B3LYP-D4/C-PCM with no outer waters predicts that [Ge(C2H4O2)(OH)3]− in water (trigonal bipyramidal, singlet, ligand bound by 2 alcohol O; ligand, in any protonation state: ethylene glycol) has a shortest bond length from Ge to the ligand's alcohol O of 1.850 Å, a longest bond length from Ge to the ligand's alcohol O of 1.909 Å, a smallest Ge–O bond length to a hydroxido ligand of 1.826 Å and a d_max(Ge–OH) of 1.873 Å.